Simulation summary

Crystal, System, Theory, Result
[MoCl(H2O)5]²⁺ in aqueous solution, "octahedral quartet, three unpaired electrons", ωB97M-V/SMD//B3LYP-D4 with no outer waters, intrinsic atomic orbital charge on Mo 1.47 e; intrinsic atomic orbital charge on the Cl ligand -0.55 e; mean intrinsic atomic orbital charge per water ligand 0.22 e; intrinsic atomic orbital charge on the most positive H 0.451 e; spin population on Mo 2.85
[MoO3(C2H4NO2)(OH)]²⁻(aq), "distorted trigonal bipyramidal, singlet, ligand bound by 1 amine N; ligand, in any protonation state: glycinate", ωB97M-V/SMD//B3LYP-D4 with no outer waters, intrinsic atomic orbital charge on Mo 1.83 e; intrinsic atomic orbital charge on the glycinate ligand -0.79 e; mean intrinsic atomic orbital charge per oxo ligand -0.84 e; intrinsic atomic orbital charge on the hydroxide ligand -0.54 e; intrinsic atomic orbital charge on the most positive H 0.370 e
aqueous [Mo(NO3)(H2O)5]²⁺, "octahedral, quartet, ligand bound by 1 O; ligand, in any protonation state: nitrate", ωB97M-V/SMD//B3LYP-D4 with no outer waters, intrinsic atomic orbital charge on Mo 1.58 e; intrinsic atomic orbital charge on the NO3 ligand -0.67 e; mean intrinsic atomic orbital charge per water ligand 0.22 e; intrinsic atomic orbital charge on the most positive H 0.453 e; spin population on Mo 2.87
aqueous [MoF6(OH)]⁻, "capped octahedral, singlet", ωB97M-V/SMD//B3LYP-D4 with no outer waters, intrinsic atomic orbital charge on Mo 2.30 e; mean intrinsic atomic orbital charge per F ligand -0.51 e; intrinsic atomic orbital charge on the hydroxide ligand -0.22 e; intrinsic atomic orbital charge on the most positive H 0.433 e